First-principles data

| Crystal | Space group | Method | ΔHf [eV atom⁻¹] |
|---|---|---|---|
| LaMgPd2P2 | P-3m1, #164 | r²SCAN | -1.06 |
| ZrAg2 | I4/mmm, #139 | r²SCAN | -0.04 |
| C16H14IN5 | P21, #4 | r²SCAN+rVV10 | 0.05 |
| Mg2Ag2Zn15 | R-3m, #166 | r²SCAN | -0.04 |
| Tl4SnSe4 | P21/c, #14 | r²SCAN+rVV10 | -0.49 |
| AgSnVO5 | C2/c, #15 | r²SCAN | -1.83 |
| CeRh2O5 | Pnma, #62 | r²SCAN | -1.96 |
| K3AmSi2O7 | Cmcm, #63 | r²SCAN | -2.78 |
| Mn2VO5 | C2/c, #15 | r²SCAN+U | -2.20 |
| Pt5Ga2 | Pnma, #62 | r²SCAN | -0.50 |
| CaYPdGa | F-43m, #216 | r²SCAN | -0.65 |
| AcCrPuO6 | P-31c, #163 | r²SCAN+U | -2.91 |
| Sr2Ni | C2/m, #12 | r²SCAN+rVV10 | 0.02 |
| Hf2Ru3Si4 | C2/c, #15 | r²SCAN | -0.87 |
| YTiP | P4/nmm, #129 | r²SCAN | -1.23 |
| La2TiRh3As4 | P-4m2, #115 | r²SCAN | -1.10 |